RPBE gives V_Ta migration along the (112̄2) twin boundary of WC-structure TaN (remark: not checked against measurements; the defect probably lies lower away from the boundary) a defect formation energy at the boundary minus that of the same defect in bulk TaN of -1.26 eV.